DFT results

Crystal, System, Functional, Remark, Result
the aqueous cleavage of the Si-N bond of Si(NHSiH3)(OH)2-NHSiH3 (a cluster model of silicon nitride) by OH⁻, "3 further explicit waters, etchant at 1 mol/L, an alternative to the lowest path found, associative path", PBE0-D3(BJ)/SMD//B3LYP-D4, this method missed its lab check; ωB97M-V's Si-N barriers are far below those from measured etch rates, largest free energy barrier at 25 °C measured from the reactants or any preceding minimum 70.2 kJ mol⁻¹
Al2O3 in non-crystalline form, "reaction Al-O + NH3 → Al-NH2 + H-O of one molecule with one Al-O bond, at one 1.83 Å bond picked for a low transition state, with the attacked Al bonded to 5 O, and the leaving O to 3 Al at angles of 118° and 148° to the bond", PBE0-D3(BJ) on r2SCAN+rVV10 geometries, a learned potential made the glass, calculated band gap at Γ of the host cell before the molecule is added 6.23 eV; calculated E_g(Γ) of the cell in the reactant complex 6.35 eV; calculated E_LUMO − E_HOMO at Γ for the TS cell 5.08 eV; calculated Γ-point band gap of the product supercell 6.19 eV
α-AlF3(01-12) carrying one AlF3 adspecies, "reaction Al(SCH3)* + F* + CH3SH(g) → Al(SCH3)2* + HF(g) at the added Al atom (originally bonded to 5 F), 1.92 nm² cell", HSE06-D3(BJ)//r2SCAN+rVV10, not checked against measurements, reaction energy for uptake of the ligand 0.33 eV
"reaction SiF3(a) → SiF2(a) + F(a) on PtSi(011), Si termination, b < a < c axis convention", -, RPBE//rev-vdW-DF2, -, activation energy from the adsorbed reactant 0.92 eV
non-crystalline SiO2 with 4.1 surface OH groups per square nanometer, "isopropoxodimethylaluminium adsorbed on a full inhibitor layer of (dimethylamino)trimethylsilane (bound by SiMe3(NMe2) + H* → SiC3H9* + C2H7N; 2.8 per nm²), 1.45 nm² cell, gas at 10 Pa", transition-state theory on HSE06-D3(BJ)//r2SCAN+rVV10, not checked against measurements; one patch of a glass that a learned potential made; the slab has a lower form; with estimated vibrations, "log10 of the fractional coverage of physisorbed or chemisorbed intact molecules in equilibrium with the gas at 250 °C, not counting reactions -7.6"
product complex for the gas-phase ligand-exchange reaction IrCl(CO)3 + AlH3 → IrH(CO)3 + AlH2Cl, singlet, r2SCAN-D4//ωB97X-D3(BJ), not checked against measurements, relative enthalpy at 298 K (vs. separated reactants) -232.9 kJ mol⁻¹
amorphous In-Zn oxide (In:Zn = 1:2), "In atom (neighbours O at 2.09, 2.10, 2.12, 2.15 and 2.20 Å; nearest metal Zn at 2.87 Å; 2.54 Å from the defect) at interstitial H (charge 0; as H on metal; nearest metals Zn at 2.2 Å, In at 2.5 Å, In at 2.6 Å, In at 2.9 Å and Zn at 3.0 Å)", LAK on r2SCAN geometries, a learned potential made the glass; the structure isn't a minimum in HSE06; the isotropic part lacks core polarization; this form is never the stable one in HSE06, isotropic hyperfine interaction with the indium-115 nucleus -97.0 MHz; smallest-magnitude principal value of the ¹¹⁵In hyperfine tensor -94.0 MHz; ¹¹⁵In hyperfine interaction along the principal axis of second-strongest coupling -98.0 MHz; largest-magnitude principal value of the ¹¹⁵In hyperfine tensor -100 MHz
freestanding (100)-oriented tetragonal HfO2 (P42/nmc) thin film with a thickness of 8 cation layers, "indexed on a 3.6 × 3.6 × 5.2 Å cell, in-plane lattice relaxed, with areas as cut, bare", r2SCAN+rVV10, not checked against measurements, total energy of the corresponding bulk phase relative to the bulk m-phase (P21/c) 127.8 meV per cation